Computed values

Crystal; System; Method; Remark; ΔBE(Hf 4f7/2) vs. the substrate peak [eV]; Hf 4f7/2 BE shift from the substrate line (initial-state part only) [eV]; Relaxation contribution to the Hf 4f7/2 chemical shift with respect to the substrate peak [eV]
am-HfO₂ with a surface OH concentration of 6.7 per nm²; "surface Hf atom (bonded to 6 O, and to O of the adsorbate; 3.3 Å below the adsorbate-free surface's top heavy atom) beside intact adsorbed EtOH, coverage 0.84 × 10¹⁴ cm⁻²"; r2SCAN ΔSCF on r2SCAN+rVV10 geometries; "its lab check passed, but had no case like this; one small patch, and a learned potential made the glass; less sure for a transition metal in a compound"; 0.28; 0.18; 0.10